At the PBEsol level, SrAuO$_{2}$ [#166] shows a DOS near E$_{F}$ (about ±0.4 eV) of 1.103 states/eV per atom. At the optB88-vdW level, a (11$\bar{2}$0) slab of Lu$_{2}$Te$_{3}$ [#148] (3.7 Å slab) shows a calculated E$_{g}$ of 0.84 eV. According to PBEsol, a (100) slab of BaMgAuGa$_{2}$ [#44] (11.1 Å slab) has a surface energy per unit area of 0.92 J/m^2. According to PBEsol, a neutral vacancy on the Ge sublattice (next to 2 Ge and 2 Si) in Si$_{3}$Ge$_{2}$Sn [#1] (48-atom supercell, referenced to the pure elements) (remark: doubtful: a label or description may not fit the structure that was computed) has an energy of formation of 0.94 eV.